crystal  symmetry  method  remark  result  measured
intermetallic Zr6MoZn5  #65  r²SCAN  -  imaginary part of the interband dielectric function at 0.5 eV 47; imaginary part of the interband dielectric function at 0.75 eV 33; imaginary part of the interband dielectric function at 1 eV 30; imaginary part of the interband dielectric function at 1.25 eV 28; imaginary part of the interband dielectric function at 1.5 eV 25; imaginary part of the interband dielectric function at 2 eV 26  -
MgCu4As2 (magnesium copper arsenide)  #136  HSE  -  computed E_gap 0.00 eV  -
N8O6P6Pb3  #147  r²SCAN  -  mn* parallel to the (001) plane 0.78 m₀; electron effective mass along c 0.60 m₀  -
Zr6CrSb2 (zirconium chromium antimonide)  #189  r²SCAN  -  Sb 5p orbital occupancy per atom 3.7; EF-referenced center of mass of the occupied Sb 5p partial DOS -3.54 eV  -
LiTa3O8  Pmma  r²SCAN  -  r2SCAN Eg w/o SOC 2.93 eV  -
intermetallic BaLaAu2Sn2  #164  r²SCAN  -  400–700 nm absorption cross section per volume of a sphere in water in the small-particle limit 21 μm²/μm³; 700–1350 nm absorption cross section per volume of a sphere in water in the small-particle limit 5.5 μm²/μm³  -
alpha-Hg3S2Cl2  I213  r2SCAN+rVV10  -  average Bader volume of Hg 22.7 Å^3; average Bader volume of S 27.1 Å^3; average Bader volume of Cl 28.2 Å^3  -
SrGaSb  Pnma  r2SCAN+rVV10  -  formation energy -0.79 eV/atom  -
C18H22N2O6  #5  r2SCAN+rVV10  -  C46 -0.8 GPa  -
Eu2GeSiZn2  #187  r²SCAN  -  formation energy -0.62 eV/atom  -
Hf3ZrNi2  Fmm2  r²SCAN  -  g(EF) 0.74 per eV per atom  -
intermetallic MoPd6Ag  #123  r²SCAN  -  ħω_p (intraband, unscreened) 3.25 eV; minimum unscreened plasma energy over polarizations 1.85 eV; first (lowest) plasmon energy 8.09 eV; plasmonic quality factor −ε1/ε2 at 633 nm 0.33; solar absorptance at zero transmittance 32 %; visible light transmission (VLT) through a 10 nm film 12 %  -
ErCuS2 (erbium copper sulfide)  #62  r²SCAN  -  Er 5d orbital occupancy per atom 1.9; Cu 3d orbital occupancy per atom 9.7; VBM-referenced center of mass of the occupied Cu 3d partial DOS -1.86 eV; S 3p orbital occupancy per atom 4.8; VBM-referenced center of mass of the occupied S 3p partial DOS -3.31 eV  -
CdPd(CN)6  Fm-3m  r²SCAN  -  ΔE_hull 529 meV atom⁻¹; cohesive energy Ec 5.23 eV/atom; volumetric mass density 1.89 g/cc  density 1.92 g/cm³ (cubic Prussian blue analog)
HoFeGe2 (holmium iron germanide)  #11  r²SCAN  4f moments left out  d ln M/d ln V 1.92; bulk modulus of elasticity 94.1 GPa  -
AlBi2IS4  #12  r2SCAN+rVV10  -  hole density-of-states effective mass 3.3 m₀; hole effective density of states (Nv) at 300 K 1.5e+20 cm^-3; VB1–VB2 splitting 0.07 eV  -
intermetallic Ba6Ag2Al  #69  r2SCAN+rVV10  -  formation energy -0.15 eV/atom  -
intermetallic Y2MgIr4Ga3  #115  r²SCAN  -  V/N 18.2 A^3/atom  -
intermetallic YTaPd2Sn2  #31  r2SCAN shifted to the HSE06 gap  -  refractive index in the long-wavelength limit 4.42; ε∞ 19.5; index of refraction at 589 nm 5.06; birefringence Δn at long wavelengths 0.073; optical anisotropy Δn (589 nm) 0.481; energy at which direct absorption first reaches 1 per micrometre 1.11 eV  -
HfTiSi2As2  P4mm  r²SCAN  -  imaginary part of the interband dielectric function at 0.5 eV 32; imaginary part of the interband dielectric function at 0.75 eV 18; imaginary part of the interband dielectric function at 1 eV 18; imaginary part of the interband dielectric function at 1.25 eV 13; imaginary part of the interband dielectric function at 1.5 eV 12; imaginary part of the interband dielectric function at 2 eV 15  -
C6H16F4N2Si  #4  r2SCAN+rVV10  -  VB1–VB2 splitting 0.00 eV  -
Ho3WB7 (holmium tungsten boride)  #63  r²SCAN  -  g(EF) 0.12 per eV per atom  -
intermetallic HfNbMnCo  #216  r²SCAN  -  g(EF) 0.46 per eV per atom  -
TcSe3O4  Pm  r2SCAN+rVV10  -  ΔE_hull 164 meV atom⁻¹; cohesive energy Ec 4.04 eV/atom; volumetric mass density 4.05 g/cc  -